{"formula": "AlH(CH3)2 adsorbed on Al-terminated γ-TiAl(110) precovered with 3.7 CH3CH(CH3)O per nm²", "case": "A = 1.37 nm²", "xc": "optB88-vdW//rev-vdW-DF2", "remark": "the same calculation in rev-vdW-DF2 missed its lab check on clean surfaces; an adsorbed state may be short-lived; the search may have missed a lower arrangement of the layer", "E_ads (negative if bound) [eV]": -1.58}
{"formula": "HfSiO4", "sg": "I41/amd", "case": "B on Si's site next to P on Si's site, charge 0", "xc": "r²SCAN", "remark": "such values missed their lab check, which had only other elements", "initial-state Hf 4f core-level binding-energy shift relative to the perfect crystal (single atom 2.7 Å from the defect center, lower value of the 2 inequivalent sites at that distance) [eV]": -0.08, "Hf 4f BE shift vs. defect-free bulk in the initial-state approximation (single atom 2.7 Å from the defect centre, higher-valued of 2 environments at this distance) [eV]": 0.18, "initial-state shift in Hf 4f core-electron binding energy (ΔCEBE) from its perfect-crystal value, for a single atom 4.0 Å from the defect center [eV]": -0.22, "initial-state shift in Hf 4f core-electron binding energy (ΔCEBE) from its perfect-crystal value, for a single atom 4.1 Å from the defect center [eV]": 0.18}
{"formula": "Ga DB backed by three N atoms near the interface of SiO2 with the polar faces of Al0.25Ga0.75N", "case": "0.6 Å into the Al0.25Ga0.75N from interface 1, the metal face, (0001), of Al0.25Ga0.75N against SiO2, total charge 0, reaction: Ga• + H2O → Ga-OH + H", "xc": "HSE", "remark": "one path at one site in one model; the released atom ends up bonded, not free; not checked against measurements", "energy of the initial state with respect to the neutral dangling bond plus free H2O [eV]": -2.06, "energy at the top of the minimum-energy path relative to the unreacted neutral dangling bond and isolated H2O [eV]": -0.21}
{"formula": "beta-Si3N4", "sg": "P63/m", "case": "Mg-P pair (Mg_{Si}–P_{Si}), charge +1, spin 1, about C1 symmetry, nucleus: Si with 4 N at 1.71 to 1.74 Å, 4.57 Å from the atom with the most spin", "xc": "PBEsol on HSE06 geometries", "net unpaired spin inside the atomic Voronoi polyhedron [electrons]": 0.000}